formula; space group; case; theory; Hill shear modulus [GPa]; Young's modulus (Voigt–Reuss–Hill average) [GPa]; νH; polycrystalline longitudinal sound velocity [km s⁻¹]; transverse wave speed cT in a polycrystalline solid [km s⁻¹]; Debye characteristic temperature from elastic data [K]
Ta4Al3Si3; P2/m; 1 + 1 superlattice; PET-OMat-S (machine-learned potential); 81.86; 208.6; 0.274; 5.301; 2.957; 390.9